P4mm BaTiO3(001) ferroelectric capacitor with RuO2-terminated SrRuO3(001) top and bottom electrodes in short circuit, 17 cation planes thick, ending in BaO, cubic perovskite SrRuO3 strained to fit the film, abrupt single-domain model, with Ca in place of all the outermost cations at its top interface, polarized toward the top interface, at the interface that the polarization points away from
functional: r²SCAN+rVV10
remark: not checked against measurements
film–electrode spacing, measured from the outermost cations to the first electrode plane: 2.07 angstrom
buckling of the first electrode layer: 0.09 angstrom
Q_Bader/A of the electrode's nearer half: -1.11 e/nm²
average net Bader charge of the outermost O in the film: -1.17 e
maximum vertical offset Δz of the film's O from its outermost cations (positive toward the electrode): 0.04 angstrom

Pt(111)/wz-Al0.67Sc0.33N(0001)/Pt(111) heterostructure under short-circuit conditions, 8 cation planes thick, ordered alloy with zigzag chains of the rarer cation, fcc Pt strained to fit the film, abrupt single-domain model, with 1/3 N removed and 1/3 O added for each outermost cation at its top interface, polarized toward the top interface, at the interface that the polarization points toward
functional: r²SCAN+rVV10
remark: not checked against measurements
film–electrode spacing, measured from the outermost cations to the first electrode plane: 2.30 angstrom
buckling of the first electrode layer: 0.09 angstrom
Q_Bader/A of the electrode's nearer half: -6.94 e/nm²
average net Bader charge of the outermost N in the film: -2.23 e
average net Bader charge of the outermost O in the film: -1.60 e
maximum vertical offset Δz of the film's N from its outermost cations (positive toward the electrode): -0.67 angstrom

P4mm KNbO3(001) ferroelectric capacitor with NbO2-terminated SrNbO3(001) top and bottom electrodes in short circuit, 17 cation planes thick, ending in KO, cubic perovskite SrNbO3 strained to fit the film, abrupt single-domain model, polarity named as it started, at the interface that the polarization points toward
functional: r²SCAN+rVV10
remark: not checked against measurements; the film lost most of its polarization as it relaxed
film–electrode spacing, measured from the outermost cations to the first electrode plane: 2.20 angstrom
buckling of the first electrode layer: 0.24 angstrom
Q_Bader/A of the electrode's nearer half: 2.52 e/nm²
average net Bader charge of the outermost O in the film: -1.20 e
maximum vertical offset Δz of the film's O from its outermost cations (positive toward the electrode): 0.19 angstrom

Ru/o-Hf0.5Zr0.5O2/Ru stack in short circuit ((111)-oriented Pca2_1 film, (0001)-oriented metal), 6 cation planes thick, ordered alloy, hcp Ru strained to fit the film, abrupt single-domain model, polarization counted from cubic fluorite, with 1/2 O removed and 1/2 F added for each outermost cation at its top interface, polarized away from the top interface, at the interface that the polarization points toward
functional: r²SCAN+rVV10
remark: not checked against measurements
film–electrode spacing, measured from the outermost cations to the first electrode plane: 2.79 angstrom
buckling of the first electrode layer: 0.16 angstrom
Q_Bader/A of the electrode's nearer half: -0.81 e/nm²
average net Bader charge of the outermost O in the film: -1.27 e
maximum vertical offset Δz of the film's O from its outermost cations (positive toward the electrode): 0.79 angstrom

Mo/o-Hf0.5Zr0.5O2/Mo stack in short circuit ((001)-oriented Pca2_1 film, (110)-oriented metal), 8 cation planes thick, ordered alloy, bcc Mo strained to fit the film, abrupt single-domain model, polarization counted from cubic fluorite, with 1/2 O removed for each outermost cation at its top interface, polarized toward the top interface, at the interface that the polarization points away from
functional: r²SCAN+rVV10
remark: not checked against measurements
film–electrode spacing, measured from the outermost cations to the first electrode plane: 2.77 angstrom
buckling of the first electrode layer: 0.28 angstrom
Q_Bader/A of the electrode's nearer half: 2.97 e/nm²
average net Bader charge of the outermost O in the film: -1.25 e
maximum vertical offset Δz of the film's O from its outermost cations (positive toward the electrode): 1.47 angstrom

W/o-Hf0.5Zr0.5O2/W stack in short circuit ((001)-oriented Pca2_1 film, (111)-oriented metal), 8 cation planes thick, ordered alloy, bcc W strained to fit the film, abrupt single-domain model, polarization counted from cubic fluorite, at the interface that the polarization points toward
functional: r²SCAN+rVV10
remark: not checked against measurements; the electrode is strained by up to 6.7%; the film reconstructed here
film–electrode spacing, measured from the outermost cations to the first electrode plane: 2.17 angstrom
buckling of the first electrode layer: 0.31 angstrom
Q_Bader/A of the electrode's nearer half: -0.67 e/nm²
average net Bader charge of the outermost O in the film: -1.28 e
maximum vertical offset Δz of the film's O from its outermost cations (positive toward the electrode): 0.83 angstrom

short-circuited Pt(001)/PbTiO3(001)/Pt(001) capacitor with a tetragonal P4mm film, 21 cation planes thick, ending in PbO, fcc Pt strained to fit the film, abrupt single-domain model, at the interface that the polarization points toward
functional: r²SCAN+rVV10
remark: not checked against measurements
film–electrode spacing, measured from the outermost cations to the first electrode plane: 2.68 angstrom
buckling of the first electrode layer: 0.05 angstrom
Q_Bader/A of the electrode's nearer half: -2.10 e/nm²
average net Bader charge of the outermost O in the film: -1.16 e
maximum vertical offset Δz of the film's O from its outermost cations (positive toward the electrode): -0.48 angstrom

short-circuited Rh(111)/Hf0.5Zr0.5O2(111)/Rh(111) capacitor with the film in the ferroelectric Pca2_1 phase, 8 cation planes thick, ordered alloy, fcc Rh strained to fit the film, abrupt single-domain model, polarization counted from cubic fluorite, at the interface that the polarization points toward
functional: r²SCAN+rVV10
remark: not checked against measurements
film–electrode spacing, measured from the outermost cations to the first electrode plane: 2.74 angstrom
buckling of the first electrode layer: 0.18 angstrom
Q_Bader/A of the electrode's nearer half: -1.14 e/nm²
average net Bader charge of the outermost O in the film: -1.25 e
maximum vertical offset Δz of the film's O from its outermost cations (positive toward the electrode): 0.78 angstrom

Mo(111)/wz-AlN(0001)/Mo(111) heterostructure under short-circuit conditions, 8 cation planes thick, bcc Mo strained to fit the film, abrupt single-domain model, at the interface that the polarization points toward
functional: r²SCAN+rVV10
remark: not checked against measurements; an electrode reconstructed; the film reconstructed here
film–electrode spacing, measured from the outermost cations to the first electrode plane: 1.97 angstrom
buckling of the first electrode layer: 0.26 angstrom
Q_Bader/A of the electrode's nearer half: -2.92 e/nm²
average net Bader charge of the outermost N in the film: -2.38 e
maximum vertical offset Δz of the film's N from its outermost cations (positive toward the electrode): -0.53 angstrom

a shorted capacitor of tetragonal (P4mm) PbZr0.5Ti0.5O3 (001) between SrO-ended SrRuO3(001) electrodes, 17 cation planes thick, ending in (Zr,Ti)O2, ordered alloy, cubic perovskite SrRuO3 strained to fit the film, abrupt single-domain model, at the interface that the polarization points away from
functional: r²SCAN+rVV10
remark: not checked against measurements
film–electrode spacing, measured from the outermost cations to the first electrode plane: 2.12 angstrom
buckling of the first electrode layer: 0.28 angstrom
Q_Bader/A of the electrode's nearer half: 2.58 e/nm²
average net Bader charge of the outermost O in the film: -1.33 e
maximum vertical offset Δz of the film's O from its outermost cations (positive toward the electrode): 0.32 angstrom

a shorted capacitor of tetragonal (P42/nmc) HfO2 (100) between Si-ended CoSi2(001) electrodes, 8 cation planes thick, clamped to the polar phase's lattice, pseudocubic indices, fourfold axis in the plane along the polar phase's long axis, fluorite-type CoSi2 strained to fit the film, abrupt single-domain model, at the narrower of its two interfaces
functional: r²SCAN+rVV10
remark: not checked against measurements; the electrode is strained by up to 5.6%; the film's middle turned polar; the film reconstructed here
film–electrode spacing, measured from the outermost cations to the first electrode plane: 2.46 angstrom
buckling of the first electrode layer: 0.11 angstrom
Q_Bader/A of the electrode's nearer half: 2.66 e/nm²
average net Bader charge of the outermost O in the film: -1.48 e
maximum vertical offset Δz of the film's O from its outermost cations (positive toward the electrode): 0.83 angstrom

short-circuited Ir(111)/HfO2(111)/Ir(111) capacitor with the film in the ferroelectric Pca2_1 phase, 6 cation planes thick, fcc Ir strained to fit the film, abrupt single-domain model, polarization counted from cubic fluorite, at the interface that the polarization points away from
functional: r²SCAN+rVV10
remark: not checked against measurements
film–electrode spacing, measured from the outermost cations to the first electrode plane: 2.97 angstrom
buckling of the first electrode layer: 0.14 angstrom
Q_Bader/A of the electrode's nearer half: 0.69 e/nm²
average net Bader charge of the outermost O in the film: -1.21 e
maximum vertical offset Δz of the film's O from its outermost cations (positive toward the electrode): 1.03 angstrom

wurtzite-phase AlN(0001) film with top and bottom NbN(110) electrodes shorted together, 8 cation planes thick, rock-salt NbN strained to fit the film, abrupt single-domain model, at the interface that the polarization points away from
functional: r²SCAN+rVV10
remark: not checked against measurements
film–electrode spacing, measured from the outermost cations to the first electrode plane: 2.70 angstrom
buckling of the first electrode layer: 0.60 angstrom
Q_Bader/A of the electrode's nearer half: 4.02 e/nm²
average net Bader charge of the outermost N in the film: -2.19 e
maximum vertical offset Δz of the film's N from its outermost cations (positive toward the electrode): 0.79 angstrom

short-circuited Cr(001)/PbTiO3(001)/Cr(001) capacitor with a tetragonal P4mm film, 17 cation planes thick, ending in TiO2, bcc Cr strained to fit the film, abrupt single-domain model, at the interface that the polarization points away from
functional: r²SCAN+rVV10
remark: not checked against measurements
film–electrode spacing, measured from the outermost cations to the first electrode plane: 2.19 angstrom
buckling of the first electrode layer: 0.00 angstrom
Q_Bader/A of the electrode's nearer half: 3.96 e/nm²
average net Bader charge of the outermost O in the film: -1.23 e
maximum vertical offset Δz of the film's O from its outermost cations (positive toward the electrode): 0.32 angstrom